Computed values

When zircon-type LuVO4 (space group I41/amd) (+2% uniaxial strain along [110]) is calculated with PET-MAD-S 1.6 (machine-learned potential), the energy relative to the unstrained cell is 1.123 meV/atom and the uniaxial stress, positive in tension is 1.410 GPa.
When InGa2BAs4 (space group R3m) (-2.4% biaxial strain in the (0001) plane) is calculated with HSE06, the energy relative to the unstrained cell is 12.92 meV/atom and the mean in-plane stress, positive in tension is -4.100 GPa.
We ran SevenNet-0 (machine-learned potential) on Sr2Sc3InO8 (space group Cm) (+0.75% biaxial strain in the (100) plane) and found that its energy relative to the unstrained cell is 1.025 meV/atom and its mean in-plane stress, positive in tension is 1.653 GPa.
When LT-TiPtGe (ε_biax = -0.8% in the (001) plane) is calculated with AM05, the energy relative to the unstrained cell is 1.142 meV/atom and the mean in-plane stress, positive in tension is -1.375 GPa.
When MgCd3S2Se2 (space group R3m) (-1% biaxial strain in the (0001) plane) is calculated with LDA, the energy relative to the unstrained cell is 1.709 meV/atom and the mean in-plane stress, positive in tension is -1.328 GPa.
When rhombohedral TeSe2 (space group R-3m) (+1.5% axial strain in the [1-100] direction) is calculated with PET-OMAD-S+D3(BJ) (machine-learned potential), the energy relative to the unstrained cell is 0.614 meV/atom and the uniaxial stress, positive in tension is 0.536 GPa.
When cubic zinc telluride (space group F-43m) (+1.2% axial strain in the [001] direction) is calculated with bond-order (force field), the energy relative to the unstrained cell is 0.513 meV/atom and the uniaxial stress, positive in tension is 0.505 GPa.
We ran rVV10 on 3R-molybdenum(IV) selenide (space group R3m) (+1.5% axial strain in the [1-100] direction) and found that its energy relative to the unstrained cell is 2.110 meV/atom and its uniaxial stress, positive in tension is 2.103 GPa.
We ran r²SCAN+D3(BJ) on γ-Si3N4 (space group Fd-3m) (+5.4% shear strain between [001] and [110]) and found that its energy relative to the unstrained cell is 27.12 meV/atom and its shear stress is 19.66 GPa.
When Rb2CaThO4 (space group P2/m) (+1.2% biaxial strain in the (010) plane) is calculated with MS1, the energy relative to the unstrained cell is 2.067 meV/atom and the mean in-plane stress, positive in tension is 1.578 GPa.
We ran r2SCAN on monoclinic La4Se3SCl4 (space group Pm) (ε_biax = +1.2% in the (001) plane) and found that its energy relative to the unstrained cell is 2.510 meV/atom and its mean in-plane stress, positive in tension is 1.309 GPa.
When tetragonal Fe4HfSi3 (space group P4/mmm) (ε_biax = -1% in the (001) plane) is calculated with MACE-MPA-0 (machine-learned potential), the energy relative to the unstrained cell is 2.854 meV/atom and the mean in-plane stress, positive in tension is -3.953 GPa.
We ran PBEsol on orthorhombic zinc metavanadate (space group Amm2) (ε_biax = +1% in the (001) plane) and found that its energy relative to the unstrained cell is 1.451 meV/atom and its mean in-plane stress, positive in tension is 1.574 GPa.
When Ga2Al3P3As2 (space group R3m) (-1% biaxial strain in the (0001) plane) is calculated with MACE-MPA-0 (machine-learned potential), the energy relative to the unstrained cell is 2.469 meV/atom and the mean in-plane stress, positive in tension is -1.829 GPa.
When monoclinic KRbLaYTe4 (space group P2/m) (ε_biax = +0.8% in the (001) plane) is calculated with r2SCAN, the energy relative to the unstrained cell is 0.865 meV/atom and the mean in-plane stress, positive in tension is 0.443 GPa.
We ran r²SCAN+SOC on Cs5AgCl4 (space group I4/mmm) (+0.8% uniaxial strain along [001]) and found that its energy relative to the unstrained cell is 0.240 meV/atom and its uniaxial stress, positive in tension is 0.210 GPa.
When Sn6STe5 (space group P-3m1) (-1.5% biaxial strain in the (10-10) plane) is calculated with PET-OMat-S (machine-learned potential), the energy relative to the unstrained cell is 2.202 meV/atom and the mean in-plane stress, positive in tension is -0.783 GPa.
When SiCN2 (space group Pmn21) (+3% biaxial strain in the (001) plane) is calculated with r2SCAN, the energy relative to the unstrained cell is 21.40 meV/atom and the mean in-plane stress, positive in tension is 12.62 GPa.
We ran PBEsol on MgO (space group P42/mnm) (-0.5% uniaxial strain along [110]) and found that its energy relative to the unstrained cell is 0.163 meV/atom and its uniaxial stress, positive in tension is -0.656 GPa.
We ran TM on cubic beryllium telluride (space group F-43m) (-1.5% axial strain in the [001] direction) and found that its energy relative to the unstrained cell is 1.174 meV/atom and its uniaxial stress, positive in tension is -1.120 GPa.
We ran PET-OMat-S (machine-learned potential) on LiScNiSi (space group F-43m) (+2.4% biaxial strain in the (001) plane, other dimensions held) and found that its energy relative to the unstrained cell is 12.11 meV/atom and its mean in-plane stress, positive in tension is 5.731 GPa.
We ran rigid-ion Morse (force field) on cuprite dicopper oxide (applied [110]–[001] shear of +3%) and found that its energy relative to the unstrained cell is 0.722 meV/atom and its shear stress is 0.599 GPa.
When anatase hafnium dioxide (space group I41/amd) (+2% axial strain in the [001] direction) is calculated with r2SCAN, the energy relative to the unstrained cell is 2.460 meV/atom and the uniaxial stress, positive in tension is 2.999 GPa.
We ran PBEsol+D3(BJ) on tetragonal dilithium oxide (space group P42/mnm) (-0.75% axial strain in the [100] direction) and found that its energy relative to the unstrained cell is -0.016 meV/atom and its uniaxial stress, positive in tension is -0.009 GPa.
When monoclinic ordered ZnS0.6Te0.4 (space group C2) (uniaxial ε_[010] = +3%, ε_⊥ = 0) is calculated with Stillinger-Weber (force field), the energy relative to the unstrained cell is 7.770 meV/atom and the uniaxial stress, positive in tension is 3.488 GPa.
When monoclinic ordered Mg0.5Cd0.25Zn0.25Se (space group Cm) (ε_biax = +0.8% in the (001) plane) is calculated with MACE-MPA-0 (machine-learned potential), the energy relative to the unstrained cell is 0.709 meV/atom and the mean in-plane stress, positive in tension is 0.522 GPa.
When B2NP (space group P-4m2) (+3% biaxial strain in the (110) plane, other dimensions held) is calculated with GFN1-xTB (tight binding), the energy relative to the unstrained cell is 26.96 meV/atom and the mean in-plane stress, positive in tension is 15.40 GPa.
When tetragonal Cd2SiS4 (space group I-42m) (+1% axial strain in the [100] direction) is calculated with PBEsol, the energy relative to the unstrained cell is 0.220 meV/atom and the uniaxial stress, positive in tension is 0.297 GPa.
When tetragonal Pt5GaP (space group P4/mmm) (-1.5% axial strain in the [110] direction) is calculated with SevenNet-l3i5 (machine-learned potential), the energy relative to the unstrained cell is 2.160 meV/atom and the uniaxial stress, positive in tension is -3.084 GPa.
We ran PBEsol on orthorhombic dipotassium ditelluride (space group Pbam) ((001) in-plane biaxial strain of -2.4%, no out-of-plane cell relaxation) and found that its energy relative to the unstrained cell is 5.113 meV/atom and its mean in-plane stress, positive in tension is -1.066 GPa.
We ran PET-OMAD-S (machine-learned potential) on AlBAs2 (space group P-4m2) (-2% biaxial strain in the (100) plane) and found that its energy relative to the unstrained cell is 9.076 meV/atom and its mean in-plane stress, positive in tension is -4.120 GPa.
We ran r2SCAN on cubic perovskite strontium metasilicate (-1.5% axial strain in the [110] direction) and found that its energy relative to the unstrained cell is 3.074 meV/atom and its uniaxial stress, positive in tension is -6.509 GPa.